With r2SCAN+U, we obtain for K3CeV2O8 in P-3m1 an electron density of states mass of 2.2 m_e, an effective density of conduction states at 300 K of 8.1e+19 per cm³, a distance to the next conduction band of its spin of 0.00 eV, a distance to the conduction bottom of the other spin of 0.04 eV, a hole density of states mass of 27 m_e and an effective density of valence states at 300 K of 3.5e+21 per cm³. With r2SCAN+rVV10, we obtain for N8H22P6O18 in P-1 an electron density of states mass of 0.77 m_e, an effective density of conduction states at 300 K of 1.7e+19 per cm³, a distance to the next conduction band of 1.41 eV, a hole density of states mass of 19 m_e, an effective density of valence states at 300 K of 2.1e+21 per cm³ and a distance to the next valence band of 0.12 eV. Calculations on PuTa3O10 in Fddd with r2SCAN meta-GGA yield an electron density of states mass of 11 m_e, an effective density of conduction states at 300 K of 9.6e+20 per cm³, a distance to the next conduction band of its spin of 0.00 eV, a distance to the conduction bottom of the other spin of 0.57 eV, a hole density of states mass of 35 m_e and an effective density of valence states at 300 K of 5.3e+21 per cm³. Calculations on AgLi2I3 in Cc with r2SCAN+rVV10 yield an electron density of states mass of 0.34 m_e, an effective density of conduction states at 300 K of 4.9e+18 per cm³, a distance to the next conduction band of 0.97 eV, a hole mass of 1.6 m_e, a hole density of states mass of 2.9 m_e and an effective density of valence states at 300 K of 1.3e+20 per cm³. With r2SCAN+rVV10, we obtain for Zr2MgRb2Se6 in C2/m an electron density of states mass of 2.6 m_e, an effective density of conduction states at 300 K of 1.1e+20 per cm³, a distance to the next conduction band of 0.14 eV, a hole mass of 0.65 m_e, a hole density of states mass of 1.7 m_e and an effective density of valence states at 300 K of 5.5e+19 per cm³. Calculations on TlSc3(BO3)4 in R32 with r2SCAN meta-GGA yield an electron density of states mass of 0.77 m_e, an effective density of conduction states at 300 K of 1.7e+19 per cm³, a distance to the next conduction band of 3.67 eV, a hole mass of 5.6 m_e, a hole density of states mass of 11 m_e and an effective density of valence states at 300 K of 9.6e+20 per cm³. Calculations on PuPb2RbO6 in R3 with r2SCAN meta-GGA yield an electron density of states mass of 23 m_e, an effective density of conduction states at 300 K of 2.7e+21 per cm³, a distance to the next conduction band of its spin of 0.01 eV, a hole mass of 2.3 m_e, a hole density of states mass of 2.6 m_e and an effective density of valence states at 300 K of 1.1e+20 per cm³. With r2SCAN+rVV10, we obtain for HfTl2Cl6 in Fm-3m an electron density of states mass of 5.3 m_e, an effective density of conduction states at 300 K of 3e+20 per cm³, a distance to the next conduction band of 0.00 eV, a hole mass of 1.5 m_e, a hole density of states mass of 5.6 m_e and an effective density of valence states at 300 K of 3.3e+20 per cm³. Calculations on C7H16F3NO3S in P-1 with r2SCAN+rVV10 yield an electron density of states mass of 1.1 m_e, an effective density of conduction states at 300 K of 3e+19 per cm³, a distance to the next conduction band of 0.66 eV, a hole mass of 38 m_e, a hole density of states mass of 17 m_e and an effective density of valence states at 300 K of 1.7e+21 per cm³. Calculations on PtK2I2Br4 in I4/mmm with r2SCAN+rVV10 yield an electron density of states mass of 0.50 m_e, an effective density of conduction states at 300 K of 8.9e+18 per cm³, a distance to the next conduction band of 1.17 eV, a hole mass of 1.0 m_e, a hole density of states mass of 3.0 m_e and an effective density of valence states at 300 K of 1.3e+20 per cm³. With r2SCAN+U, we obtain for Ac3CeK4O8 in R-3m an electron density of states mass of 0.38 m_e, an effective density of conduction states at 300 K of 5.9e+18 per cm³, a distance to the next conduction band of its spin of 0.13 eV, a distance to the conduction bottom of the other spin of 0.01 eV, a hole density of states mass of 16 m_e and an effective density of valence states at 300 K of 1.6e+21 per cm³. Calculations on HfPd2F8 in C2/m with r2SCAN meta-GGA yield an electron density of states mass of 15 m_e, an effective density of conduction states at 300 K of 1.5e+21 per cm³, a distance to the next conduction band of its spin of 0.00 eV, a hole mass of 16 m_e, a hole density of states mass of 17 m_e and an effective density of valence states at 300 K of 1.7e+21 per cm³. Calculations on C6H12N2O2S in P-1 with r2SCAN+rVV10 yield an electron density of states mass of 1.8 m_e, an effective density of conduction states at 300 K of 6.3e+19 per cm³, a distance to the next conduction band of 0.29 eV, a hole mass of 10 m_e, a hole density of states mass of 7.0 m_e and an effective density of valence states at 300 K of 4.7e+20 per cm³. With r2SCAN+rVV10, we obtain for AuCs6H3F2 in C2/m an electron density of states mass of 1.1 m_e, an effective density of conduction states at 300 K of 2.9e+19 per cm³, a distance to the next conduction band of 0.61 eV, a hole mass of 1.1 m_e, a hole density of states mass of 1.8 m_e and an effective density of valence states at 300 K of 6e+19 per cm³. Calculations on Ca8AuP5 in I-4 with r2SCAN meta-GGA yield an electron density of states mass of 7.9 m_e, an effective density of conduction states at 300 K of 5.6e+20 per cm³, a distance to the next conduction band of 0.14 eV, a hole mass of 1.5 m_e, a hole density of states mass of 3.4 m_e and an effective density of valence states at 300 K of 1.6e+20 per cm³. Calculations on Ca2Fr3H7 in I4/mmm with r2SCAN meta-GGA yield an electron density of states mass of 1.9 m_e, an effective density of conduction states at 300 K of 6.7e+19 per cm³, a distance to the next conduction band of 0.45 eV, a hole mass of 1.2 m_e, a hole density of states mass of 2.8 m_e and an effective density of valence states at 300 K of 1.2e+20 per cm³. Calculations on La2O2Te in P63/mmc with r2SCAN meta-GGA yield an electron density of states mass of 0.79 m_e, an effective density of conduction states at 300 K of 1.8e+19 per cm³, a distance to the next conduction band of 0.22 eV, a hole mass of 0.88 m_e, a hole density of states mass of 1.6 m_e and an effective density of valence states at 300 K of 5.3e+19 per cm³. Calculations on CdSr2AsP in Cmc21 with r2SCAN+rVV10 yield an electron density of states mass of 0.17 m_e, an effective density of conduction states at 300 K of 1.7e+18 per cm³, a distance to the next conduction band of 0.64 eV, a hole mass of 0.46 m_e, a hole density of states mass of 0.55 m_e and an effective density of valence states at 300 K of 1e+19 per cm³. Calculations on Rb2FrSb in Fm-3m with r2SCAN+rVV10 yield an electron density of states mass of 0.14 m_e, an effective density of conduction states at 300 K of 1.3e+18 per cm³, a distance to the next conduction band of 0.91 eV, a hole mass of 1.0 m_e, a hole density of states mass of 5.5 m_e and an effective density of valence states at 300 K of 3.2e+20 per cm³. Calculations on Sc3HoLi4Se8 in R-3m with r2SCAN meta-GGA yield an electron density of states mass of 1.3 m_e, an effective density of conduction states at 300 K of 3.6e+19 per cm³, a distance to the next conduction band of 0.00 eV, a hole mass of 0.67 m_e, a hole density of states mass of 1.7 m_e and an effective density of valence states at 300 K of 5.7e+19 per cm³. Calculations on Pd2Cm2O7 in Fd-3m with r2SCAN meta-GGA yield an electron density of states mass of 1.4 m_e, an effective density of conduction states at 300 K of 4.3e+19 per cm³, a distance to the next conduction band of its spin of 0.00 eV, a hole mass of 1.9 m_e, a hole density of states mass of 2.3 m_e and an effective density of valence states at 300 K of 9e+19 per cm³. With r2SCAN+rVV10, we obtain for Na3Sm2DySe6 in C2/m an electron density of states mass of 1.3 m_e, an effective density of conduction states at 300 K of 3.5e+19 per cm³, a distance to the next conduction band of 0.42 eV, a hole mass of 0.91 m_e, a hole density of states mass of 1.7 m_e and an effective density of valence states at 300 K of 5.5e+19 per cm³. With r2SCAN+U, we obtain for FeCu2OCl2 in Cmc21 an electron density of states mass of 0.54 m_e, an effective density of conduction states at 300 K of 9.8e+18 per cm³, a distance to the next conduction band of its spin of 1.40 eV, a hole mass of 4.6 m_e, a hole density of states mass of 6.8 m_e and an effective density of valence states at 300 K of 4.4e+20 per cm³. With r2SCAN+rVV10, we obtain for Zr6CI14 in Cmce an electron density of states mass of 0.89 m_e, an effective density of conduction states at 300 K of 2.1e+19 per cm³, a distance to the next conduction band of 0.08 eV, a hole mass of 2.5 m_e, a hole density of states mass of 2.5 m_e and an effective density of valence states at 300 K of 1e+20 per cm³. With r2SCAN+U, we obtain for CoK6F8 in R-3m an electron density of states mass of 0.55 m_e, an effective density of conduction states at 300 K of 1e+19 per cm³, a distance to the next conduction band of its spin of 0.07 eV, a distance to the conduction bottom of the other spin of 0.07 eV, a hole density of states mass of 26 m_e and an effective density of valence states at 300 K of 3.4e+21 per cm³. With r2SCAN+rVV10, we obtain for LaBaSb2S6 in P21/c an electron density of states mass of 1.6 m_e, an effective density of conduction states at 300 K of 5.3e+19 per cm³, a distance to the next conduction band of 0.00 eV, a hole mass of 2.0 m_e, a hole density of states mass of 2.4 m_e and an effective density of valence states at 300 K of 9.5e+19 per cm³. With r2SCAN meta-GGA, we obtain for RuPd2F8 in C2/m an electron density of states mass of 23 m_e, an effective density of conduction states at 300 K of 2.7e+21 per cm³, a distance to the next conduction band of its spin of 0.00 eV, a hole mass of 2.2 m_e, a hole density of states mass of 10 m_e and an effective density of valence states at 300 K of 8.3e+20 per cm³. Calculations on RuNiLaRaO6 in I-4 with r2SCAN+U yield an electron density of states mass of 11 m_e, an effective density of conduction states at 300 K of 8.8e+20 per cm³, a distance to the next conduction band of its spin of 0.06 eV, a hole mass of 3.5 m_e, a hole density of states mass of 3.0 m_e and an effective density of valence states at 300 K of 1.3e+20 per cm³. With r2SCAN+rVV10, we obtain for PtBr in R-3m an electron density of states mass of 2.1 m_e, an effective density of conduction states at 300 K of 7.7e+19 per cm³, a distance to the next conduction band of 1.42 eV, a hole mass of 0.38 m_e, a hole density of states mass of 0.35 m_e and an effective density of valence states at 300 K of 5.3e+18 per cm³. Calculations on C4H8GeO8 in P21/c with r2SCAN+rVV10 yield an electron density of states mass of 8.8 m_e, an effective density of conduction states at 300 K of 6.5e+20 per cm³, a distance to the next conduction band of 0.00 eV, a hole mass of 8.2 m_e, a hole density of states mass of 12 m_e and an effective density of valence states at 300 K of 1e+21 per cm³. With r2SCAN+rVV10, we obtain for Rb5KH6 in C2/m an electron density of states mass of 1.1 m_e, an effective density of conduction states at 300 K of 2.8e+19 per cm³, a distance to the next conduction band of 0.71 eV, a hole mass of 1.1 m_e, a hole density of states mass of 3.5 m_e and an effective density of valence states at 300 K of 1.7e+20 per cm³. Calculations on TaPa2LiO8 in Cmmm with r2SCAN meta-GGA yield an electron density of states mass of 5.4 m_e, an effective density of conduction states at 300 K of 3.1e+20 per cm³, a distance to the next conduction band of 0.00 eV, a hole mass of 1.9 m_e, a hole density of states mass of 5.1 m_e and an effective density of valence states at 300 K of 2.9e+20 per cm³.